DFT results

Ge1 In2 Sn1 Te6 (P31m, #157) was studied in BEEF-vdW (remark: doubtful: the gap is so narrow that the bands may be inverted), where its hole mass (harmonic mean over directions) equals 0.281 m_e.

Within SCAN, CsLaTl2I6 (R3) is found to have a hole mass (harmonic mean over directions) of 1.089 m_e.

Ga2 Ge3 Lu2 O14 Si1 (C2/m, #12) was studied in GGA-PBEsol, where its hole mass (harmonic mean over directions) equals 1.411 m_e, its shear modulus (Hill average) equals 70.91 GPa, its Young's modulus (Hill average) equals 192.2 GPa, its highest zone-centre vibration of the computed cell equals 861.0 cm⁻¹, its Poisson's ratio (Hill average) equals 0.355 and its longitudinal speed of sound in a polycrystal equals 6.595 km/s.

Within DFT-LDA, H6 Ir1 Pb1 Rb1 (P3m1, #156) is found to have a hole mass (harmonic mean over directions) of 1.558 m_e.

Within GGA-PBEsol, Zn2InAl3O8 (R-3m) is found to have a hole mass (harmonic mean over directions) of 1.766 m_e, a shear modulus (Hill average) of 90.70 GPa, a Young's modulus (Hill average) of 233.1 GPa, an elastic constant C11 of 308.0 GPa and an elastic constant C12 of 111.7 GPa.

Cl6 Cs1 Mg2 Rb1 (Fm-3m, #225) was studied in r2SCAN+D3(BJ)-ATM (remark: doubtful), where its hole mass (harmonic mean over directions) equals 1.295 m_e.

B1 Ba1 La1 S4 (C2/m, #12) was studied in GGA-PBEsol, where its hole mass (harmonic mean over directions) equals 0.755 m_e, its shear modulus (Hill average) equals 23.46 GPa, its Young's modulus (Hill average) equals 60.38 GPa, its Poisson's ratio (Hill average) equals 0.287 and its longitudinal speed of sound in a polycrystal equals 4.328 km/s.

Within AM05, Ca1 Cd1 O1 Te1 (P63mc, #186) is found to have a hole mass (harmonic mean over directions) of 0.263 m_e.

AgGaSnS4 (I-4) was studied in GGA-PBEsol, where its hole mass (harmonic mean over directions) equals 0.411 m_e, its shear modulus (Hill average) equals 17.21 GPa, its Young's modulus (Hill average) equals 44.14 GPa, its elastic constant C11 equals 47.10 GPa and its elastic constant C12 equals 20.39 GPa.

P1 Pt1 Sc1 (F-43m, #216) was studied in r²SCAN, where its hole mass (harmonic mean over directions) equals 0.114 m_e.

Within SCAN+rVV10, Ag1 Cu1 Fr1 Rb1 Te2 (C2/m, #12) is found to have a hole mass (harmonic mean over directions) of 0.145 m_e.

Within HSE, F3 Li2 Na1 (Immm, #71) (remark: doubtful) is found to have a hole mass (harmonic mean over directions) of 2.321 m_e.

Within r²SCAN, SrLi2SiSSe3 (Cm) is found to have a hole mass (harmonic mean over directions) of 0.690 m_e.

Cs1 H6 Lu1 Ru1 (F-43m, #216) was studied in PBEsol+SOC, where its hole mass (harmonic mean over directions) equals 3.625 m_e.

Bi3 O12 Sb3 W1 (R3, #146) was studied in GGA-PBEsol, where its hole mass (harmonic mean over directions) equals 1.109 m_e, its shear modulus (Hill average) equals 24.08 GPa, its Young's modulus (Hill average) equals 63.09 GPa, its highest zone-centre vibration of the computed cell equals 811.9 cm⁻¹, its energy of mixing from Bi6WO12 and Sb6WO12 in the R-3 structure equals 7.230 meV/atom and its Poisson's ratio (Hill average) equals 0.310.

Within LAK, C3 N1 Sc1 Sn3 (Pm, #6) is found to have a hole mass (harmonic mean over directions) of 0.372 m_e.

Within r²SCAN, La1 O2 Sc1 Se2 (Aea2, #41) (remark: doubtful) is found to have a hole mass (harmonic mean over directions) of 0.533 m_e.

Within MS0, Ca4 Se1 Sr2 Te5 (C2/m, #12) is found to have a hole mass (harmonic mean over directions) of 0.401 m_e and an energy of mixing from SrCa2Te3 and SrCa2Se3 in the Immm structure of 10.77 meV/atom.

Within DFT-LDA, Sb3O4I (P4/mmm) (remark: doubtful) is found to have a hole mass (harmonic mean over directions) of 1.468 m_e.

I4 K1 Rb2 Tl1 (P2/m, #10) was studied in revTPSS (remark: doubtful), where its hole mass (harmonic mean over directions) equals 1.708 m_e.

Cd3 Se1 Te5 Zn3 (P3m1, #156) was studied in DFT-LDA (remark: doubtful: the gap is so narrow that the bands may be inverted), where its hole mass (harmonic mean over directions) equals 0.132 m_e.

Within TASK, Br2 Cl4 Fr2 Li1 Sc1 (I4/mmm, #139) (remark: doubtful) is found to have a hole mass (harmonic mean over directions) of 1.491 m_e.

Within GGA-PBEsol, Ag3In2GaS6 (C2/m) (remark: doubtful: it relaxed to a cell whose proportions differ from the given one's by over 8%) is found to have a hole mass (harmonic mean over directions) of 0.712 m_e, a highest zone-centre vibration of the computed cell of 385.4 cm⁻¹ and an energy of mixing from AgGaS2 and AgInS2 in the R-3m structure of 5.464 meV/atom.

Cl2 H4 Lu1 S4 Y1 (Pm, #6) was studied in r²SCAN (remark: doubtful), where its hole mass (harmonic mean over directions) equals 0.901 m_e.